DFT results

Crystal, Space group, Case, Functional, Lowest optical phonon at the zone centre (negative if imaginary) [cm⁻¹]
AlGaZnS2O2, "C2, #5", "(001) biaxial strain, ε = +2%", MACE-MPA-0 (machine-learned potential), 68.53